Calculations on MoBr$_{4}$(g) + 10/3 SiH$_{3}$N(CH$_{3}$)$_{2}$(g) → MoSi$_{2}$(s) + 4/3 SiHBr$_{3}$(g) + 10/3 CH$_{3}$NCH$_{2}$(g) + 6 H$_{2}$(g) with ωB97M(2) with measured sublimation enthalpies and rev-vdW-DF2's formation energy of the solid (remark: the same calculation in ωB97M-V missed its lab check) yield a reaction enthalpy at 298 K of 0.03 eV.

With ωB97M(2) with measured sublimation enthalpies, we obtain for the reaction Ni(CH2CHCH2)Cp(g) + 8 NH3(g) → Ni(s) + 8 HCN(g) + 13 H2(g) (remark: the same calculation in ωB97M-V missed its lab check) a reaction enthalpy at 298 K of 13.96 eV.